| compound | space group | functional | remark | energy of mixing from GeSc2Te4 and GeBi2Te4 in the I-4m2 structure [meV/atom] |
|---|---|---|---|---|
| tetragonal BiGeScTe₄ | I4̄m2 | SCAN | doubtful: it includes the strain energy of another functional's geometry | 10.11 |